* Sr2Bi2O7 (space group Imma), -0.5% biaxial strain in the (010) plane: GGA-PBEsol average volume per atom 15.0 Å³ per atom
* Cl1 F3 H2 Na2 (space group Pm), ε_biax = +4.5% in the (001) plane, all other strains zero: r²SCAN minimum optical phonon frequency ω_min at the Γ point (imaginary modes negative) 63.50 cm⁻¹
* Al1 Ca1 Ga1 Zn2 (space group I-4m2): PET-OMAD-S (machine-learned potential) minimum optical phonon frequency ω_min at the Γ point (imaginary modes negative) 107.6 cm⁻¹
* RbYS2 (space group P-3m1): PET-OMAD-S (machine-learned potential) average lattice thermal conductivity at 300 K 3.786 W m-1 K-1, phonon thermal conductivity perpendicular to the c-axis at 300 K 4.545 W m-1 K-1, c-axis lattice thermal conductivity at 300 K 2.269 W m-1 K-1, average lattice thermal conductivity of the isotopically pure crystal at 300 K 3.817 W m-1 K-1
* RuCu3 (space group Pm-3m): r2SCAN+rVV10 (remark: doubtful) N(E) within ~0.2 eV of EF 0.804 states/eV per atom, mean carrier speed at the Fermi energy 3.034 10⁵ m/s
* Ca6Se3TeS2 (space group C2/m): r2SCAN0 calculated minimum direct energy gap 3.813 eV
* Rh2 Ta1 (space group Cmmm): DFT-LDA (remark: doubtful: it includes the strain energy of another functional's geometry) E_f -0.59 eV/atom
* InTi2C (space group R3m), on the lattice of MgTi2C: HSE12 N(E) within ~0.2 eV of EF 0.227 states/eV per atom, mean carrier speed at the Fermi energy 5.950 10⁵ m/s
* Cr1 Ta3 (space group P4/mmm), in the unit cell of Ta3W: r²SCAN (remark: doubtful: the cells may be in different spin or electronic states, so their differences needn't come from the stated change) magnetic moment per atom 0.40 μ_B/atom
* Ca2Ag2Al (space group Immm): HISS calculated Eg 0.00 eV
* Cs2CaCl2I2 (space group I4/mmm), +3% uniaxial strain along [100]: DFT-LDA mean high-frequency relative permittivity 3.030, mean long-wavelength refractive index 1.741
* Co4 Zn1 (space group I4/m), 8 GPa: r²SCAN a 5.545 Å, c lattice constant 3.519 Å, density 9.242 g/cc, mean nearest-neighbour (NN) spacing 2.442 Å, smallest first-neighbour distance of zinc 2.487 Å, largest Zn–ligand distance in the first coordination shell 2.500 Å
* As2 Co2 K1 (space group I4/mmm): HSE N(E) within ~0.2 eV of EF 0.228 states/eV per atom
* Al3 Mo1 Sc2 (space group R-3m): PET-OMat-S (machine-learned potential) E_f -0.42 eV/atom
* Ca2 Ga1 Ir1 Ru1 Si1 (space group Pmm2): PBEsol+DMFT maximum dynamically screened moment of a d shell in the paramagnetic state 0.033 Bohr magnetons, highest instantaneous on-site magnetic moment of the d electrons 1.387 Bohr magnetons, mass enhancement m*/m 1.043
* Cu8 Ni1 Rh1 (space group P2/m): HSE bulk elastic modulus 150 GPa